Simulation summary

Calculations on La3AlGe3 (Imm2) with r²SCAN yield a shear modulus of 42.1 GPa, a Young's modulus of 105 GPa, a Poisson ratio of 0.25, a density of 6.10 g/cm³, a hydrostatic bulk modulus of 68.2 GPa and a universal anisotropy index of 0.61.